Calculated properties

According to RPBE//rev-vdW-DF2, the reaction RhCp(CO)2* + O* → Rh(cyclo[CCHCHCHCH])(CO)2* + OH* on Rh(100) (remark: an adsorbate's ring lies on the surface, and has nearly left its metal) has a reaction barrier referenced to the separately adsorbed reactants of 0.83 eV.